Calculated properties

r2SCAN+rVV10 run on tetragonal Na2CaHg in #99 finished: density = 3.78 g/cm³, energy above competing phases = 57 meV/atom, cohesive energy = 1.56 eV/atom, states at Fermi level = 0.50 per eV per atom
r2SCAN+rVV10 run on rhombohedral Ti2Si2N5 in #166 finished: net moment = 0.0 μB/atom